DFT results

[r²SCAN] silver zirconium sulfide Ag2ZrS3 (Cc): VB1–VB2 splitting = 0.64 eV